Simulation summary

1. thermal ALD of Ru on Ru(0001) from RuF5, then (CH3)2NNH2, doses: 10 Pa for 2 s then 100 Pa for 10 s, with 5 s purges: a mean-field microkinetic model on rev-vdW-DF2 (worse than guessing on published processes) (remark: this model missed its lab check; no growth of Ru, with solid C favoured; that may be false, as this functional puts deposition too far uphill) net Ru gain per ALD cycle at a substrate temperature of 200 °C 0.00 atoms/nm²
2. VAl3(101) slab (I4/mmm), outer planes as cut: Al/Al/V/Al at depths of 0.0/0.9/1.7/2.6 Å, axes: 3.8 × 3.8 × 8.3 Å: optB88-vdW//rev-vdW-DF2 (remark: not checked against measurements) work function φ 3.97 eV
3. amorphous SiO2 (densified), reaction Si-O + H2O → Si-OH + H-O of one molecule with one Si-O bond, at one 1.62 Å bond picked as typical, with the attacked Si bonded to 4 O, and the leaving O to 2 Si at an angle of 137° to the bond: PBE0-D3(BJ) on r²SCAN+rVV10 geometries (remark: barely checked against measurements; the glass is a bond-switching model; other bonds change too; probably about 0.2 eV too low, to judge by coupled cluster on molecules; includes the molecule's move from another atom, where it may react more easily; the attacked bond doesn't fully break) Ea (from the molecule's lowest state next to the bond) 2.03 eV
4. gas-phase reaction AlMe2(NCO) → AlMe2 + NCO: a collision-limit estimate on ωB97M(2)//PBE0-D3(BJ) (remark: not checked against measurements) upper-bound log10 k(p→∞) at 200 °C, with k in s⁻¹ -40.7, upper-bound log10 k(p→∞) at 300 °C, with k in s⁻¹ -30.4, upper-bound log10 k(p→∞) at 400 °C, with k in s⁻¹ -23.2
5. amorphous InGaZnO4 of low density (5.24 g/cm³), O atom (neighbours Zn at 1.85 Å (which has 3 O), Ga at 1.90 Å (5 O), Ga at 1.95 Å (4 O); 3.53 Å from the defect) at an O vacancy (charge 0; the missing O was bonded to 1 In, 1 Ga and 1 Zn; nearest metals Ga at 1.5 Å, In at 1.9 Å, Zn at 3.0 Å, Zn at 3.4 Å and Zn at 3.7 Å): DFT (r2SCAN) (remark: not checked against measurements; a learned potential made the glass; with the core hole its sign may differ) initial-state chemical shift of the O 1s binding energy from its mean in the defect-free film 0.47 eV, defect-induced initial-state shift in the O 1s binding energy of the same atom 0.47 eV
6. gas-phase reaction Hdmpd → CH3C(CH3)CHCCH2 + CH3, Hdmpd: 2,4-dimethyl-1,3-pentadiene, dmpd: 2,4-dimethylpentadienyl: a collision-limit estimate on PBE0-D3(BJ) with Lindemann falloff (remark: not checked against measurements) upper bound on the rate constant as log10(k/s⁻¹), 300 °C, 100 Pa N2 -12.4
7. gas-phase reaction Ga(OtBu)3 + HF → GaF(OtBu)2 + tBuOH: CCSD(T)//PBE0-D3(BJ) (remark: not checked against measurements) molar enthalpy of reaction, Δ_rH_m, at 298 K -12.2 kJ/mol
8. Y-doped t-ZrO2 (P42/nmc, 6.25% cation substitution, 1.56% of O sites vacant for charge compensation, dopants filling successive cation planes normal to the polar-phase c axis), stress-free, Zr30Y2O63 cell: r²SCAN+rVV10 Y effective coordination number 7.7, average bond length of Y 2.318 angstrom, Zr effective coordination number 6.8, average bond length of Zr 2.159 angstrom, O effective coordination number 3.4, average bond length of O 2.166 angstrom
9. Os (P6_3/mmc), free-standing 1.53 nm diameter [2-1-10] nanowire, 36 atoms per repeat: RPBE on rescaled r²SCAN geometries Fermi-level DOS per atom 1.18 states/(eV atom)
10. ordered Hf0.5Zr0.5O2 (Pc), Ga(Hf) center, polar orthorhombic phase, Hf and Zr in alternate (001) planes, charge 0, spin 1/2, about C1 symmetry, nucleus: Ga with 6 O at 1.98 to 2.05 Å, part of the defect, 2.03 Å from the atom with the most spin: r²SCAN on HSE06 geometries (remark: a lower, rearranged state exists; the isotropic part lacks core polarization; in a test radical the isotropic part was over 25% off the all-electron value) A_iso(⁶⁹Ga) -78.3 MHz, ⁶⁹Ga anisotropic hyperfine parameter b (A∥ = a + 2b) 0.87 MHz
11. In-Ga-Zn oxide (amorphous, 1:1:4 metal atomic ratio), O atom (neighbours Zn at 1.93 Å (which has 4 O), Zn at 1.96 Å (4 O), Zn at 1.98 Å (3 O), Zn at 2.01 Å (4 O); 2.6 Å from the defect) at an O vacancy holding one H (charge +1; as H on metal; the missing O was bonded to 1 In and 3 Zn; nearest metals Zn at 1.7 Å, Zn at 1.9 Å, In at 2.2 Å, Zn at 2.5 Å and Ga at 3.6 Å): HSE06 ΔSCF on r²SCAN geometries (remark: not checked against measurements; a learned potential made the glass; without the cell's charged background, about 0.2 eV higher per unit of positive charge) XPS chemical shift ΔEb of the O 1s level relative to its mean in the defect-free film 0.11 eV
12. gaseous 1-dimethylamino-2-methyl-2-propanol (Hdmamp), N atom (bonded to 3 C), isolated molecule: PBEsol ΔSCF on r²SCAN+rVV10 geometries binding energy Eb of the nitrogen 1s level with respect to the vacuum level on a scale anchored to one measured peak 404.97 eV, N 1s core-level shift with respect to N bound to 3 H atoms in gaseous NH3 -0.55 eV
13. Sr–Pb pair (neutral atoms, isolated), lowest electronic state found, relative to the separate atoms: scalar-relativistic LDA (remark: not checked against measurements; lacks spin-orbit coupling, which matters here) interaction potential at an internuclear distance of 1.8 Å 12.96 eV, interaction potential at an internuclear distance of 2 Å 5.911 eV, interaction potential at an internuclear distance of 2.2 Å 2.413 eV, interaction potential at an internuclear distance of 2.4 Å 0.480 eV, interaction potential at an internuclear distance of 2.6 Å -0.805 eV, interaction potential at an internuclear distance of 2.8 Å -1.424 eV
14. hydrogenated amorphous silicon carbon nitride (SiCN:H) with 39 at.% H (model composition Si36N22C28H54), reaction Si-H + HCl → Si-Cl + H2 of one molecule with one Si-H bond, at one 1.5 Å bond picked as typical, with the attacked Si bonded to 1 H, 1 N and 2 C, and the leaving H to 1 Si: rev-vdW-DF2 on r²SCAN+rVV10 geometries (remark: not checked against measurements; the glass is a bond-switching model) energy of the molecular precursor state relative to the gas-phase molecule plus the empty glass -0.46 eV
15. PtSi (Pnma), C(Si) center: r²SCAN + defect scattering theory (remark: not checked against measurements; the crystal distorts easily, so it may depend on the cell) direction-averaged residual resistivity per atomic percent in the dilute limit 20.9 μΩ cm per at.%
16. Ru segregant at the Al-terminated Cu(111)/α-Al2O3(0001) coincidence interface, most stable site, one solute atom per 0.72 nm², matched at 13:4 surface cells, rotated by 13.9°, Al2O3 strained by -4.2% and -4.2%: DFT (r2SCAN) (remark: an idealized interface, with no sites tried inside the Al2O3) smallest Ru-Cu spacing around the Ru solute 2.51 angstrom, smallest Ru-Al spacing around the Ru solute 2.63 angstrom, net atomic charge of the Ru solute (Bader) -0.65 e, Hirshfeld spin moment of the Ru solute 0.00 μB, ruthenium solute atomic volume from Voronoi analysis 12.9 Å³